formula  space group  theory  remark  net spin moment [μ_B/atom]
W2Gd3P3N12  Ia-3d  DFT (r2SCAN)  the magnetic order is undecided  0.00
Cd3Au4Mg  Im-3m  DFT (r2SCAN)  -  0.00
NdCsO2  P6_3/mmc  DFT (r2SCAN)  4f moments left out  0.00
CsVN2  C2/c  DFT (r2SCAN)  -  0.00
W2NdCsO8  C2/c  DFT (r2SCAN)  4f moments left out  0.00
Co4V3TiCaNaSb6  Pm  DFT (r2SCAN)  -  0.00
HfBa2O4  I4/mmm  hybrid DFT (HSE06)  -  0.00
In11Co5  P2/m  DFT (r2SCAN)  -  0.25
PbCa2SrTe4  P4/mmm  r2SCAN+rVV10  -  0.00
AlTaB4  P6/mmm  DFT (r2SCAN)  -  0.00
Hf7SiO16  F-43m  DFT (r2SCAN)  -  0.00
ZrHf3O8  I-42m  DFT (r2SCAN)  -  0.00
Ga2Cu2Se3S  C2  DFT (r2SCAN)  -  0.00
NiFe3YbSb12  R-3  DFT (r2SCAN)  -  0.00
Ga2LiCsS2Cl4  P3_1  hybrid DFT (HSE06)  -  0.00
Rh2B  P6_3/mmc  DFT (r2SCAN)  -  0.00
NaFePdO4  P2/m  r2SCAN+U  -  0.00
ZrO4Se  Pnma  DFT (r2SCAN)  -  0.00
B21O24N5  R32  hybrid DFT (HSE06)  -  0.00
Sn2ZnTeO8  C2/m  DFT (r2SCAN)  -  0.00
CsNbTe2  P63/mmc  r2SCAN+rVV10  -  0.00
InSb2Se4I  C2/m  DFT (r2SCAN)  -  0.00
Cs2AgNbTe4  C2  r2SCAN+rVV10  -  0.00
Cr2O3 (chromia)  Pbcn  r2SCAN+U  -  0.00